Computed values

Within isotropic Eliashberg theory in r2SCAN, TiZrN2 (R-3m) is found to have a superconducting critical temperature Tc (isotropic Migdal–Eliashberg, r2SCAN) of 12.6 K.